DFT results

RuAl in Pm-3m, I trapped at a vacancy of Al, I next to 8 Ru and 6 Al / r2SCAN meta-GGA / Bader charge of I 0.08 e / Bader volume of I 16.2 Å³